Simulation summary

1. MoF<sub>3</sub>(NH<sub>2</sub>) + F channel of gas-phase MoF<sub>4</sub>(NH<sub>2</sub>) dissociation: CCSD(T)//ωB97X-D3(BJ) (remark: not checked against measurements; some of this molecule's thresholds have a large triples correction) BDE at 0 K 4.65 eV
2. the gas-phase dissociation In(CH2SiMe3)Cl2 → InCl2 + CH2SiMe3: B2GP-PLYP-D3(BJ)//ωB97X-D3(BJ) (remark: not checked against measurements) BDE at 0 K 2.78 eV
3. Pt(CO)<sub>2</sub> + Cl channel of gas-phase PtCl(CO)<sub>2</sub> dissociation: ωB97M-V//ωB97X-D3(BJ) (remark: not checked against measurements) BDE at 0 K 2.14 eV
4. the gas-phase dissociation MgHCl → MgH + Cl: r2SCAN-D4//ωB97X-D3(BJ) (remark: not checked against measurements) BDE at 0 K 4.82 eV
5. gas-phase dissociation MePO3H2 → CH3P(O)OH + OH, parent molecule: methylphosphonic acid: B2GP-PLYP-D3(BJ)//ωB97X-D3(BJ) (remark: not checked against measurements) BDE at 0 K 5.04 eV
6. the gas-phase dissociation ZrCp2 → ZrCp + Cp: ωB97M-V//ωB97X-D3(BJ) (remark: not checked against measurements; a ground state's spin is unsure) BDE at 0 K 4.92 eV
7. BeCl + Cl channel of gas-phase BeCl<sub>2</sub> dissociation: B2GP-PLYP-D3(BJ)//ωB97X-D3(BJ) (remark: not checked against measurements) BDE at 0 K 5.45 eV
8. Rh(SiH<sub>3</sub>)(CO)<sub>2</sub> → Rh(CO)<sub>2</sub> + SiH<sub>3</sub> (gas phase): r2SCAN-D4//ωB97X-D3(BJ) (remark: not checked against measurements) BDE at 0 K 2.77 eV
9. gas-phase dissociation MoO(acac) → MoO + acac, acac: acetylacetonato: r2SCAN-D4//ωB97X-D3(BJ) (remark: not checked against measurements; a ground state's spin is unsure) BDE at 0 K 5.02 eV
10. RhF(NH<sub>2</sub>) + F channel of gas-phase RhF<sub>2</sub>(NH<sub>2</sub>) dissociation: PBE0-D3(BJ)//ωB97X-D3(BJ) (remark: not checked against measurements; a ground state's spin is unsure) BDE at 0 K 3.42 eV
11. the gas-phase dissociation SbOF3 → SbOF2 + F: B2GP-PLYP-D3(BJ)//ωB97X-D3(BJ) (remark: not checked against measurements) BDE at 0 K 3.74 eV
12. gas-phase dissociation WO2(OEt)2 → WO(OEt)2 + O: ωB97M-V//ωB97X-D3(BJ) (remark: not checked against measurements) BDE at 0 K 6.75 eV
13. HfO + Br channel of gas-phase HfOBr dissociation: PBE0-D3(BJ)//ωB97X-D3(BJ) (remark: not checked against measurements) BDE at 0 K 3.77 eV
14. gas-phase dissociation Ni(CO)3(NMe3) → Ni(CO)3 + NMe3: ωB97M-V//ωB97X-D3(BJ) (remark: not checked against measurements) BDE at 0 K 0.68 eV
15. gas-phase dissociation RhMe(CO)2 → Rh(CO)2 + CH3: ωB97M-V//ωB97X-D3(BJ) (remark: not checked against measurements) BDE at 0 K 2.28 eV
16. gas-phase dissociation GeMe(NMe2) → GeMe + NMe2: B2GP-PLYP-D3(BJ)//ωB97X-D3(BJ) (remark: not checked against measurements) BDE at 0 K 3.36 eV